Q: What does r²SCAN on HSE06 geometries give for the complex formed by a Sn atom occupying a Si lattice site and the O self-interstitial in alpha-quartz SiO2 (P3221) (charge +2, spin 1, about C1 symmetry, nucleus: O with 2 Si at 1.61 to 1.62 Å, 2.59 Å from the atom with the most spin) (remark: in a test radical the isotropic part was over 25% off the all-electron value)?
A: The ¹⁷O hyperfine coupling (Axx + Ayy + Azz)/3 is -1.23 MHz and the ¹⁷O dipolar hyperfine coupling T (A∥ = a_iso + 2T) is -1.72 MHz.

Task: estimate the r²SCAN on HSE06 geometries result for a N atom occupying an O lattice site in m-ZrO2 (charge +2, spin 1/2, on the O site with 3 Zr at a mean 2.09 Å, about C1 symmetry, nucleus: O with 3 Zr at 2.06 to 2.13 Å, 2.72 Å from the atom with the most spin) (remark: in a test radical the isotropic part was over 25% off the all-electron value).
Answer: ¹⁷O hyperfine coupling (Axx + Ayy + Azz)/3 -10.0 MHz and ¹⁷O dipolar hyperfine coupling T (A∥ = a_iso + 2T) -5.10 MHz

Q: What does PBEsol on HSE06 geometries give for the complex formed by a Si atom occupying an Al lattice site and an Al vacancy defect in sapphire (Al2O3) (charge +1, spin 3/2, about C3 symmetry, nucleus: O with 4 Al at 1.85 to 2.03 Å, 2.74 Å from the atom with the most spin, mean of 3 alike) (remark: the ground state is unsure)?
A: The ¹⁷O hyperfine coupling (Axx + Ayy + Azz)/3 is -0.54 MHz, the ¹⁷O dipolar hyperfine coupling T (A∥ = a_iso + 2T) is -1.65 MHz, the nuclear quadrupole coupling constant of ¹⁷O is 1.65 MHz and the spin-up minus spin-down electron count in the atom's Voronoi cell is 0.032 electrons.

Task: estimate the PBEsol on HSE06 geometries result for the complex formed by a N atom occupying an O lattice site and a N atom occupying an O lattice site in monoclinic HfO2 (charge +3, spin 1/2, on the O site with 3 Hf at a mean 2.08 Å and the O site with 3 Hf at a mean 2.08 Å, about C1 symmetry, nucleus: O with 4 Hf at 2.14 to 2.24 Å, 2.6 Å from the atom with the most spin).
Answer: ¹⁷O hyperfine coupling (Axx + Ayy + Azz)/3 -2.65 MHz, ¹⁷O dipolar hyperfine coupling T (A∥ = a_iso + 2T) -1.58 MHz, nuclear quadrupole coupling constant of ¹⁷O -0.86 MHz and spin-up minus spin-down electron count in the atom's Voronoi cell 0.012 electrons

Task: estimate the r²SCAN on HSE06 geometries result for the complex formed by a N atom occupying an O lattice site and H at an interstitial site in beta-Ga2O3 (charge +1, spin 1/2, on the O site with 3 Ga at a mean 1.87 Å, about C1 symmetry, nucleus: O with 3 Ga at 1.84 to 1.96 Å, 2.68 Å from the atom with the most spin) (remark: this charge is never the stable one; in a test radical the isotropic part was over 25% off the all-electron value).
Answer: ¹⁷O hyperfine coupling (Axx + Ayy + Azz)/3 -23.5 MHz and ¹⁷O dipolar hyperfine coupling T (A∥ = a_iso + 2T) -10.6 MHz

Q: What does r²SCAN on HSE06 geometries give for Al on Zn's site next to a vacancy of Zn in InGaZnO4 (P2/m) (Ga and Zn ordered in rows, charge 0, spin 1/2, about C1 symmetry, nucleus: O with 2 Ga at 1.87 to 2.17 Å and 2 Zn at 2.04 Å, 2.49 Å from the atom with the most spin) (remark: this charge is never the stable one; in a test radical the isotropic part was over 25% off the all-electron value)?
A: The ¹⁷O hyperfine coupling (Axx + Ayy + Azz)/3 is -16.8 MHz and the ¹⁷O dipolar hyperfine coupling T (A∥ = a_iso + 2T) is -19.6 MHz.

Task: estimate the r²SCAN on HSE06 geometries result for a B atom occupying a Ge lattice site in alpha-quartz GeO2 (charge +1, spin 1, about C1 symmetry, nucleus: O with 1 B at 1.38 Å and 1 Ge at 1.76 Å, 2.38 Å from the atom with the most spin) (remark: a lower, rearranged state exists; in a test radical the isotropic part was over 25% off the all-electron value).
Answer: ¹⁷O hyperfine coupling (Axx + Ayy + Azz)/3 -10.3 MHz and ¹⁷O dipolar hyperfine coupling T (A∥ = a_iso + 2T) 5.03 MHz

Q: What does r²SCAN on HSE06 geometries give for an Ag atom occupying a Zn lattice site in B4 ZnO (charge 0, spin 1/2, about C3v symmetry, nucleus: O with 3 Zn at 1.93 to 1.95 Å and 1 Ag at 2.21 Å, 2.21 Å from the atom with the most spin, mean of 3 alike) (remark: in a test radical the isotropic part was over 25% off the all-electron value)?
A: The ¹⁷O hyperfine coupling (Axx + Ayy + Azz)/3 is -11.2 MHz and the ¹⁷O dipolar hyperfine coupling T (A∥ = a_iso + 2T) is -11.3 MHz.

Q: What does r²SCAN on HSE06 geometries give for a Ti atom occupying a Hf lattice site in ordered Hf0.5Zr0.5O2 (Pc) (polar orthorhombic phase, Hf and Zr in alternate (001) planes, charge +2, spin 1, about C1 symmetry, nucleus: O with 1 Ti at 1.94 Å, 2 Zr at 2.16 to 2.36 Å and 1 Hf at 2.31 Å, 2.66 Å from the atom with the most spin) (remark: a lower, rearranged state exists; in a test radical the isotropic part was over 25% off the all-electron value)?
A: The ¹⁷O hyperfine coupling (Axx + Ayy + Azz)/3 is -3.15 MHz and the ¹⁷O dipolar hyperfine coupling T (A∥ = a_iso + 2T) is -3.18 MHz.

Task: estimate the PBEsol on HSE06 geometries result for Cu on In's site in bixbyite In2O3 (Ia-3) (charge +1, spin 3/2, on the In site with 6 O at a mean 2.18 Å, about C1 symmetry, nucleus: O with 1 Cu at 2.08 Å and 3 In at 2.16 to 2.22 Å, 2.08 Å from the atom with the most spin) (remark: the ground state is unsure; not a gapped ground state in this method).
Answer: ¹⁷O hyperfine coupling (Axx + Ayy + Azz)/3 -12.4 MHz, ¹⁷O dipolar hyperfine coupling T (A∥ = a_iso + 2T) -8.50 MHz, nuclear quadrupole coupling constant of ¹⁷O -2.88 MHz and spin-up minus spin-down electron count in the atom's Voronoi cell 0.168 electrons

Q: What does DD-PBE0 on HSE06 geometries give for Al on Ti's site in anatase TiO2 (I41/amd) (charge 0, spin 1/2, about Cs symmetry, nucleus: O with 3 Ti at 1.92 to 2.00 Å, 2.72 Å from the atom with the most spin, mean of 2 alike) (remark: a lower, rearranged state exists)?
A: The ¹⁷O hyperfine coupling (Axx + Ayy + Azz)/3 is -7.94 MHz, the ¹⁷O dipolar hyperfine coupling T (A∥ = a_iso + 2T) is -7.26 MHz, the nuclear quadrupole coupling constant of ¹⁷O is -1.10 MHz and the spin-up minus spin-down electron count in the atom's Voronoi cell is 0.042 electrons.

Task: estimate the r²SCAN on HSE06 geometries result for a B atom occupying a Si lattice site in HfSiO4 (I41/amd) (charge +1, spin 1, about C2v symmetry, nucleus: O with 1 B at 1.55 Å and 2 Hf at 2.32 to 2.46 Å, with the most spin, mean of 2 alike) (remark: a lower, rearranged state exists; in a test radical the isotropic part was over 25% off the all-electron value).
Answer: ¹⁷O hyperfine coupling (Axx + Ayy + Azz)/3 -46.7 MHz and ¹⁷O dipolar hyperfine coupling T (A∥ = a_iso + 2T) -57.5 MHz

Task: estimate the PBEsol on HSE06 geometries result for the complex formed by O at an interstitial site and O at an interstitial site in 4H-SiC (P63mc) (4H polytype, charge -1, spin 1/2, about C1 symmetry, nucleus: O with 1 C at 1.42 Å and 2 Si at 1.63 to 2.10 Å, part of the defect, 3.0 Å from the atom with the most spin) (remark: this charge is never the stable one).
Answer: ¹⁷O hyperfine coupling (Axx + Ayy + Azz)/3 1.18 MHz, ¹⁷O dipolar hyperfine coupling T (A∥ = a_iso + 2T) -0.45 MHz, nuclear quadrupole coupling constant of ¹⁷O -7.42 MHz and spin-up minus spin-down electron count in the atom's Voronoi cell 0.001 electrons